VAu3 (Pm-3m) by TPSS → DOS near E$_{F}$ (about ±0.2 eV) 0.849 states/eV per atom, mean magnitude of the group velocity on the Fermi surface 3.066 10⁵ m/s, spin polarization near E$_{F}$ 42.47 %, highest spin magnetic moment among all atomic sites 2.499 Bohr magnetons
CaAgSb (P-6m2) by HSE06 hybrid DFT → DOS near E$_{F}$ (about ±0.2 eV) 0.087 states/eV per atom
Ta$_{7}$In (Cmmm, No. 65), under 3 GPa pressure by DFT-LDA → DOS near E$_{F}$ (about ±0.2 eV) 0.782 states/eV per atom
YIr2In (P63/mmc), +1.5% uniaxial strain along [1-100] by DFT (PBEsol) (remark: doubtful: the average over energy may be far from the value at the Fermi level itself, and can even change the other way) → DOS near E$_{F}$ (about ±0.2 eV) 1.119 states/eV per atom
TiNi$_{7}$ (P$\bar{6}$m2, No. 187) by HSE06 hybrid DFT → DOS near E$_{F}$ (about ±0.2 eV) 0.362 states/eV per atom, spin polarization near E$_{F}$ -34.72 %, highest spin magnetic moment among all atomic sites 1.013 Bohr magnetons
antiperovskite Sc$_{3}$InN by DFT (PBEsol) → DOS near E$_{F}$ (about ±0.2 eV) 0.461 states/eV per atom, G$_{Hill}$ 89.29 GPa, Hill-averaged Young's modulus 212.8 GPa, single-crystal elastic constant C11 234.3 GPa, single-crystal elastic constant C12 55.57 GPa, single-crystal elastic constant C44 89.25 GPa
MgZrCd (P4/nmm, No. 129) by HSE06 hybrid DFT → DOS near E$_{F}$ (about ±0.2 eV) 0.487 states/eV per atom, G$_{Hill}$ 33.13 GPa, Hill-averaged Young's modulus 84.55 GPa, single-crystal elastic constant C11 101.2 GPa, single-crystal elastic constant C12 45.62 GPa, single-crystal elastic constant C13 50.99 GPa
Co$_{3}$CuNi$_{4}$ (Cm, No. 8), (001)-plane biaxial strain: -1.5% by HSE06 hybrid DFT → DOS near E$_{F}$ (about ±0.2 eV) 0.214 states/eV per atom, spin polarization near E$_{F}$ -9.63 %, highest spin magnetic moment among all atomic sites 2.183 Bohr magnetons
Zr4TiMg5 (P4/mmm), +1% biaxial strain in the (001) plane by HSE06 hybrid DFT → DOS near E$_{F}$ (about ±0.2 eV) 0.391 states/eV per atom
Cu$_{2}$Al$_{5}$ (R$\bar{3}$m, No. 166), (0001)-plane biaxial strain: -0.8% by DFT (PBEsol) → DOS near E$_{F}$ (about ±0.2 eV) 0.330 states/eV per atom, strain energy E$_{s}$ 1.133 meV per atom, average in-plane stress (tensile positive) -1.487 GPa
Ti$_{6}$MoFe (I4/mmm, No. 139), +2.25% strain applied along the [001] axis by HSE06 hybrid DFT → DOS near E$_{F}$ (about ±0.2 eV) 0.757 states/eV per atom
Ag$_{2}$Cu$_{4}$Pt (Imm2, No. 44), +3.6% strain applied along the [100] axis by DFT-LDA → DOS near E$_{F}$ (about ±0.2 eV) 0.309 states/eV per atom